With LAK on r2SCAN geometries, we obtain for an O atom (bonded to 3 In and 1 Ga; 2.70 Å from the defect) at an O vacancy (charge 0; the missing O was bonded to 3 In and 1 Ga; nearest metals Ga at 1.7 Å, In at 2.0 Å, In at 2.5 Å, In at 2.7 Å and In at 3.2 Å) in amorphous In-Ga oxide (In:Ga = 1:1) (remark: such values missed their lab check; a learned potential made the glass; it may ionize in a larger cell; the sign means little, as η is near 1) a NQCC C_Q for ¹⁷O of 1.80 MHz.
Calculations on an O atom (neighbours Ga at 1.78 Å (which has 4 O), Zn at 2.02 Å (4 O), In at 2.18 Å (5 O); 2.22 Å from the defect) at an O vacancy (charge +2; the missing O was bonded to 2 In and 1 Ga; nearest metals In at 2.5 Å, In at 2.6 Å, Ga at 2.6 Å, Ga at 3.2 Å and Zn at 3.2 Å) in amorphous phase of InGaZnO4 (3 K/ps quench) with LAK ΔSCF on r2SCAN geometries (remark: not checked against measurements; a learned potential made the glass; without the cell's charged background, about 0.2 eV higher per unit of positive charge) yield an O 1s core-level shift (CLS) from the mean O binding energy in the pristine film of -0.37 eV.
Calculations on the aqueous reaction Si(OH)(NH2)2(NHSiH3) + H2O → SiH3(NH2) + Si(OH)2(NH2)2 (undissociated molecules at 1 mol/L in pure water, no explicit solvent) with DLPNO-CCSD(T)/CBS//B3LYP-D4 plus ωB97M-V/SMD solvation (remark: checked against only a few measurements) yield a ΔG of reaction (25 °C) of -38.1 kJ mol⁻¹.
With r2SCAN ΔSCF on r2SCAN+rVV10 geometries, we obtain for an N atom (bonded to 2 C and Mo) of intact adsorbed Mo(NMe2)4 on amorphous Al2O3 surface at a coverage of 7.2 OH per nm² (coverage 0.90 per nm²) (remark: its lab check passed, but had no case like this; one small patch, and a learned potential made the glass; the surface is metastable, as it has a lower form; at best metastable, as a reacted form is lower) a binding energy E_b of the nitrogen 1s level with respect to the vacuum level of the surface without adsorbates (calibrated to one measured line) of 403.96 eV.
Calculations on MoCl5 adsorbed on hydroxylated monoclinic HfO2(-111), with 2.3 terminal OH, 2.3 bridging OH and 2.3 H2O per nm² (coverage 0.76 per nm², intact) with r2SCAN+rVV10 (remark: partly dissociated, with a bond stretched by over 18%; a bond of the surface opens) yield a min. d(Cl–Hf), adsorbate Cl to surface Hf of 2.73 Å, a min. d(Mo–O), adsorbate Mo to surface O of 1.74 Å, a shortest hydrogen bond donated by surface O-H groups, H···Cl distance of 2.16 Å and a largest-magnitude change in Mo-Cl bond length on adsorption (signed) of 0.413 Å.
With RPBE//rev-vdW-DF2, we obtain for CO2* → CO* + O* on Rh(111) at a CO precoverage of 6.0 nm⁻² (1.01 nm² cell) (remark: not checked against measurements) a reaction energy at infinite separation of the adsorbed species of 0.15 eV.
Calculations on H interstitial in amorphous In-Zn-O (In:Zn = 1:3) (153-atom sample no. 7) with DFT-HSE06 (remark: a learned potential made the glass; not checked against measurements; the RPA puts such levels lower in energy) yield a charge transition level ε(+1/-1) below the CBM using the lowest-energy site of each charge state (-1 state restricted to the hydride) of -1.20 eV and an E_CBM − ε(+1/-1), each charge state in its own ground-state site of -0.98 eV.
With ωB97M-V//ωB97X-D3(BJ), we obtain for the gas-phase protolysis Cu(Me-amd) + HCl → CuCl + HMe-amd (HMe-amd: N,N'-dimethylacetamidine, Me-amd: N,N'-dimethylacetamidinate) (remark: this method missed its lab check on transition metals' reaction enthalpies) a 298 K reaction enthalpy of -78.0 kJ mol⁻¹, a Gibbs free energy of the products relative to the reactants at 100 °C and 1 bar of -83.7 kJ mol⁻¹, a Gibbs free energy of the products relative to the reactants at 200 °C and 1 bar of -85.4 kJ mol⁻¹, a Gibbs free energy of the products relative to the reactants at 300 °C and 1 bar of -87.1 kJ mol⁻¹ and a Gibbs free energy of the products relative to the reactants at 400 °C and 1 bar of -88.7 kJ mol⁻¹.
With RPBE//rev-vdW-DF2, we obtain for the reaction NbCp2* + H* → Nb(Cp)* + CpH* on Si-terminated NbSi2(10-12) (remark: this method puts whole depositions too far uphill) a reaction energy at infinite separation of the adsorbed species of -1.44 eV.
Calculations on aluminum-doped Hf0.5Zr0.5O2 in the polar Pca2_1 phase, Al on 6.25% of cation sites with compensating V_O on 1.56% of O sites ((001) film at -1% biaxial strain, one quasi-random Hf15Zr15Al2O63 cell) with r2SCAN+rVV10 yield an effective coordination of O atoms of 3.3 and a d_mean(O), bond length of 2.108 Å.
Calculations on the reaction Zn* + 2 F* + 2 Hhfac(g) → Zn vacancy + Zn(hfac)2(g) + 2 HF(g) at a top Zn atom (originally bonded to 5 F) on ZnF2(110) (1.65 nm² cell) with HSE06-D3(BJ)//r2SCAN+rVV10 (remark: r2SCAN+rVV10 missed its lab check on which materials etch; a structure isn't fully relaxed) yield a net reaction energy per atom removed of 2.28 eV.
With CCSD(T)//ωB97X-D3(BJ), we obtain for gas-phase IrH(CO) fragmentation yielding IrH and CO (remark: not checked against measurements; includes a large, rough spin-orbit shift) a bond dissociation energy at 0 K of 2.45 eV.
With r2SCAN+rVV10, we obtain for FE KNbO3 (tetragonal, P4mm, (001) orientation) contacted on both sides by VN(001) electrodes shorted together (17 cation planes thick, ending in KO, rock-salt VN strained to fit the film, abrupt single-domain model) (remark: not checked against measurements) a minimum in-plane principal strain applied to the electrode to match the film (positive for tension) of -3.1 % and a max. principal electrode strain for lattice matching to the film (tensile > 0) of -3.1 %.
Calculations on magnesium-doped ZrO2 in the polar Pca2_1 phase, Mg on 3.12% of cation sites with compensating V_O on 1.56% of O sites ((111) film at -1% biaxial strain, one quasi-random Zr31MgO63 cell) with r2SCAN+rVV10 yield a cell volume normalized per cation site of 33.55 Å3, a mean polar displacement of the anions from their fluorite sites of 0.281 Å and an average in-plane stress (positive = tensile, negative = compressive) of -3.3 GPa.
With r2SCAN+rVV10, we obtain for polar Pca2₁ ZrO2 with cation-site fractions of 6.25% Al and 6.25% Ta ((001) film at -2% biaxial strain, one quasi-random Zr28Al2Ta2O64 cell) (remark: not checked against measurements) a mean strain-clamped static permittivity, electronic plus ionic of 23.7, an out-of-plane static dielectric constant at fixed strain of 26.9, a one third of the trace of the optical dielectric tensor of 5.02, a static dielectric constant for E ∥ a (long axis), clamped cell of 20.0, a static dielectric constant along b at fixed strain of 24.2 and a static dielectric constant parallel to the polarization axis c at constant strain of 26.9.
With optB88-vdW//r2SCAN+rVV10, we obtain for the reaction [C4H9S]* + TiCl4 → Cl* + [C4H9S]TiCl3 at a full inhibitor layer of butanethiol (bound by BuSH + OH* → C4H9S* + H2O; 2.7 per nm²) on a-TiO2 with a surface OH coverage of 4.1 per nm² (1.46 nm² cell) (remark: not checked against measurements; in the adsorbed product the ligand only bridges to the surface; one patch of a glass that a learned potential made) a reaction energy to the adsorbed products, relative to the separated reactants of -1.16 eV.
With PBEsol + Kubo-Greenwood, we obtain for Si randomly substituted for Mo in molybdenum disilicide [I4/mmm] (12.2 per 100 lattice sites, or 37% of the Mo sites, atoms at rest, averaged over directions) (remark: not checked against measurements; the host has few or slow carriers, so it may be off severalfold; the lattice partly rebuilt itself on relaxing) a residual resistivity ρ_0 of 199 micro-ohm cm and a specific residual resistivity of the defects ρ_0/c of 16 μΩ cm per % of sites.
With DFT-r2SCAN, we obtain for a Si vacancy defect (Vac_Si) in hafnium silicate [I41/amd] (net spin 2 μB at charge 0 and 1 μB at charge -1) (remark: the same atoms are lower as another defect; such values missed their lab check) a free-to-bound emission linewidth at 0 K (electron capture in charge state 0) of 0.63 eV.
Calculations on a Cl atom (bonded to 3 W of the surface) of adsorbed atomic Cl on clean W(110) (coverage 0.88 per nm²) with r2SCAN+rVV10 yield a shortest Cl–W bond length to the surface of 2.48 Å, a longest adsorbate–surface Cl–W bond of 2.58 Å and a height relative to the topmost heavy atom of the surface before adsorption of 1.9 Å.
Calculations on a peroxide defect formed by hole self-trapping (charge state +2) in amorphous In-Ga-Zn-O (In:Ga:Zn = 1:3:6) (on atoms within a few Å of an O site at the top of the valence band, originally bonded to Zn at 1.83 Å, Zn at 1.84 Å, Zn at 1.89 Å, Fermi level at the conduction band minimum, against the perfect film) with DD-PBE0 (remark: a learned potential made the glass; not checked against measurements, and a related check on crystals missed; one site in one model) yield a ΔE_f (charge +2) of 5.47 eV.
With RPBE, we obtain for indium phosphide [F-43m] (in shear on (110) along [001], other stresses relaxed) (remark: not checked against measurements) an engineering shear strain at peak shear stress of 28.9 %.
Calculations on interstitial O in amorphous In-Zn oxide (In:Zn = 2:1) (at a site where it rests at charge 0 as a peroxide ion, with O bonded to In at 2.22 Å, In at 2.25 Å, and O bonded to In at 2.22 Å, In at 2.31 Å, Zn at 2.40 Å) with HISS (remark: a learned potential made the glass; not checked against measurements, and a related check on crystals missed; one site in one model) yield a (2-/0) level's depth below the conduction band minimum of 1.09 eV and a (2-/0) level relative to the valence band maximum of 1.78 eV.
Calculations on the asymmetric 21.8° grain boundary (1 -5 3)/(1 -17 5) (Σ21) in fcc Al with DFT-r2SCAN yield a largest interstitial site radius, center to nearest nucleus of 2.25 Å.
With DFT-r2SCAN, we obtain for a free-standing 1.89 nm thick (111) film of Al3Sc [Pm-3m] (8 atomic layers, with 3.5 N atoms/nm² adsorbed in an ordered layer on the top face, 300 K, current along [10-1], by projection on atomic spheres) a ballistic conductance projected onto layer 6 from the top (Al + Sc), normalized to the total of 10.8 %, a ballistic conductance projected onto layer 7 from the top (Al + Sc), normalized to the total of 14.4 % and a ballistic conductance projected onto layer 8 from the top (Al + Sc), normalized to the total of 17.1 %.